DFT results

- Cr3GeN (space group P-4m2): r2SCAN meta-GGA Cr 3d orbital occupancy per atom 4.9, chromium 3d band centre (filled states only, Fermi level at zero) -2.59 eV, Ge 4s orbital occupancy per atom 1.4, germanium 4s band centre (filled states only, Fermi level at zero) -9.60 eV, Ge 4p orbital occupancy per atom 3.2, germanium 4p band centre (filled states only, Fermi level at zero) -3.74 eV
- LiInTeSe (space group I2_12_12_1): r2SCAN+rVV10 In 5s orbital occupancy per atom 1.1, band center ε_5s − E_VBM of occupied In states -5.48 eV, In 5p orbital occupancy per atom 1.6, Te 5s orbital occupancy per atom 1.7, band center ε_5s − E_VBM of occupied Te states -10.15 eV, Te 5p orbital occupancy per atom 4.6
- Pd8AlSb2 (space group Immm): r2SCAN meta-GGA Sb 5p orbital occupancy per atom 3.2, antimony 5p band centre (filled states only, Fermi level at zero) -4.65 eV
- CaZnBi2 (space group I4/mmm): r2SCAN+rVV10 Zn 3d orbital occupancy per atom 10, zinc 3d band centre (filled states only, Fermi level at zero) -7.84 eV, Bi 6s orbital occupancy per atom 1.9, bismuth 6s band centre (filled states only, Fermi level at zero) -11.08 eV, Bi 6p orbital occupancy per atom 4.1, bismuth 6p band centre (filled states only, Fermi level at zero) -2.66 eV
- Co2Fe3Cr(PO4)6 (space group R3): r2SCAN+U P 3p orbital occupancy per atom 1.0, band center ε_3p − E_VBM of occupied P states -5.31 eV, O 2p orbital occupancy per atom 5.1, band center ε_2p − E_VBM of occupied O states -3.14 eV
- Pd12In3Bi (space group P4/mmm): r2SCAN meta-GGA Bi 6s orbital occupancy per atom 1.7, bismuth 6s band centre (filled states only, Fermi level at zero) -11.15 eV, Bi 6p orbital occupancy per atom 2.9, bismuth 6p band centre (filled states only, Fermi level at zero) -4.56 eV
- Rb2UCl5 (space group Pnma): r2SCAN+U Rb 4p orbital occupancy per atom 6.0, band center ε_4p − E_VBM of occupied Rb states -11.16 eV, U 6d orbital occupancy per atom 1.6, U 5f orbital occupancy per atom 3.2, band center ε_5f − E_VBM of occupied U states -0.13 eV, Cl 3p orbital occupancy per atom 5.5
- Mg3ZrCu4 (space group R-3m): r2SCAN meta-GGA Zr 4d orbital occupancy per atom 3.6, zirconium 4d band centre (filled states only, Fermi level at zero) -2.16 eV, Cu 3d orbital occupancy per atom 9.8, copper 3d band centre (filled states only, Fermi level at zero) -3.30 eV